DFT results

Calculations on K<sub>6</sub>PbMgSc<sub>4</sub>S<sub>12</sub> (#10) (start: r²SCAN) with GW (G0W0@r2SCAN) yield a theoretical band gap of 1.80 eV.
Calculations on Sn<sub>2</sub>SiN<sub>4</sub> (#227) with r2SCAN+rVV10 yield a theoretical band gap of 2.07 eV.
With DFT-HSE06, we obtain for Li2O (P-62m) a theoretical band gap of 7.02 eV. Experiment gives Li2O (Fm-3m) a band gap of 8.0 eV (single crystal).
Calculations on Ag<sub>3</sub>ScO<sub>3</sub> (#2) with DFT-r2SCAN yield a theoretical band gap of 0.29 eV.
Calculations on LaFe<sub>2</sub>CAs (#63) with DFT-r2SCAN yield a theoretical band gap of 0.00 eV.
With DFT-HSE06, we obtain for Cu20Zn3Be7O40 (P3m1) a theoretical band gap of 0.77 eV.
Calculations on Be<sub>12</sub>Sb<sub>4</sub>O<sub>21</sub> (#157) with DFT-r2SCAN yield a theoretical band gap of 3.48 eV.
Calculations on SbAsS<sub>3</sub> (#14) with DFT-HSE06 yield a theoretical band gap of 2.72 eV. In the lab, SbAsS3 (amorphous) shows an optical gap of 1.93 eV (film, 298 K, indirect allowed Tauc fit, as-prepared, optical transmission).